Simulation summary

- La8Ag6CuAu (space group I4/mmm): PET-OMat-S (machine-learned potential) shear modulus (Hill average) 18.80 GPa, Young's modulus (Hill average) 50.28 GPa, highest zone-centre vibration of the computed cell 98.83 cm⁻¹, energy of mixing from La4Ag3Cu and La4Ag3Au in the P4/mmm structure 0.112 meV/atom, Poisson's ratio (Hill average) 0.337, longitudinal speed of sound in a polycrystal 3.174 km/s
- Au2 Mg1 Sn1 (space group P4/mmm), Li incorporated on the Au sublattice, 1 in every 16 substituted: EV93 density of states within about 0.4 eV of the Fermi level 0.341 states/eV per atom
- anti-PbCl2-type rubidium telluride: r²SCAN+SOC (remark: doubtful: it includes the strain energy of another functional's geometry) energy of formation -1.20 eV/atom
- InSn3Se4 (space group P4/mmm), neutral Se vacancy (next to 4 In and 2 Sn), 32-atom cell: optPBE-vdW density of states within about 0.4 eV of the Fermi level 0.232 states/eV per atom
- Ge1 Nb2 Si5 Ti1 (space group C2): DFT-PBEsol volume 14.4 Å³/atom
- Ca2Zn4InGa3 (space group P-4m2): DFT-HSE06 density of states within about 0.4 eV of the Fermi level 0.285 states/eV per atom
- Mo6 Ta1 (space group R-3): WC density of states within about 0.2 eV of the Fermi level 0.526 states/eV per atom
- PdAu3Sn6 (space group P3m1): PET-OMat-S (machine-learned potential) volume 24.3 Å³/atom
- Ta5Mo (space group C2/m), (100) surface, 4.9 Å film: DFT-PBEsol density of states within about 0.2 eV of the Fermi level 0.694 states/eV per atom
- Al1 C1 Zr2 (space group R-3m): DFT-PBEsol volume 16.9 Å³/atom
- Na2In2GeSe6 (space group Cc), neutral Na-on-In antisite (site 2 of 2), 44-atom cell, from the pure elements: DFT-r2SCAN defect formation energy 2.24 eV
- YTiPd6 (space group Pmm2): HSE12s volume 16.1 Å³/atom
- Au1 Ni1 Sb1 (space group F-43m), neutral Au vacancy, 24-atom cell, μ_i = μ_i(pure element): DFT-r2SCAN defect formation energy 0.57 eV
- ordered PbSe0.4Te0.6 (space group Immm), (100) facet, d_slab = 4.4 Å: CHGNet 0.3.0 (machine-learned potential) (remark: doubtful: the cells may differ in a second way, such as a distortion that only some of them made, so their differences needn't come from the stated change) surface energy 0.15 J/m2
- Cr1 Rh20 V3 (space group Fmm2): DFT-PBEsol energy of formation -0.20 eV/atom
- ordered Ta0.8Nb0.2Mo (space group P4/mmm), (110) facet, d_slab = 6.8 Å: MACE-MPA-0 (machine-learned potential) surface energy 2.73 J/m2
- Ge4 Mo1 Ti1, slab model of the (110) surface, thickness: approx. 8 Å, indexing: ordered cell: vdW-DF3-opt1 work function 4.40 eV
- NbSn2S6 (space group R-3), neutral Li interstitial, 36-atom cell, from the pure elements: DFT-r2SCAN (remark: doubtful: it includes the strain energy of another functional's geometry) defect formation energy -2.51 eV
- silicon, (311) facet, 16.4 Å thick hydrogen-passivated film: DFT-HSE06 distance between the film's outermost nuclei other than H 15.12 Å, shortest distance between two atoms other than H 2.344 Å
- rubidium difluoroiodate (space group Pca21), neutral F vacancy (3-fold site), periodic cell with 24 atoms: DFT-HSE06 mean outward shift of the defect site's first shell of neighbours 0.022 Å, largest shift of a host atom 0.539 Å
- Ru4 Si3 Ti1 (space group Pmmm): LAK energy of formation -0.72 eV/atom
- L21 ScAg2In, neutral Ag vacancy, 64-atom cell, μ_i = μ_i(pure element): DFT-HSE06 (remark: doubtful: it includes the strain energy of another functional's geometry) defect formation energy 0.64 eV
- B4 Cr1 W3 (space group P1), Ga incorporated on the B sublattice (site 4 of 4), 1 in every 16 substituted: DFT-PBEsol substitution energy 2.55 eV
- Ba5 Bi2 P1 (space group P-1), neutral Bi vacancy, 32-atom cell, μ_i = μ_i(pure element): rev-vdW-DF2 (remark: doubtful: it includes the strain energy of another functional's geometry) defect formation energy 3.05 eV
- Ta3NbMo2 (space group P4/mmm), (110) surface, 6.8 Å film: DFT-HSE06 work function 4.77 eV
- Ag2 Ba3 (space group R-3), La incorporated on the Ba sublattice (14-fold site), 1 in every 18 substituted: DFT-PBEsol substitution energy 0.27 eV
- Hf2SnGeO8 (space group Pm), Ta substituting for Sn, 1 in 4: DFT-r2SCAN calculated widest gap near the Fermi level 3.025 eV, calculated gap between filled and empty levels 0.000 eV
- Ga3N2P (space group Imm2), (100) surface, 5.1 Å film: BEEF-vdW electron affinity 4.41 eV
- Ag1 F6 Te1 (space group Fm-3m), neutral F self-interstitial, 32-atom cell, μ_i = μ_i(pure element): PET-MAD-S 1.6 (machine-learned potential) defect formation energy 0.23 eV
- Cu2 Mg3 Rh1 (space group P4/mmm), (110) facet, d_slab = 11.1 Å: rev-vdW-DF2 work function 4.26 eV
- S2 Se2 Ta1 W1 (space group Cm), two-dimensional crystal, 2 monolayers: r²SCAN+D3(BJ) (remark: doubtful) work function 5.90 eV
- Ag1 Br1 Cl5 K1 Re1 (space group P1): DFT-PBEsol mean electron mass 1.46 m_e